Computed values

With DFT-PBEsol, we obtain for ScInAlN₃ (Cm) a calculated band-gap energy of 1.7 eV.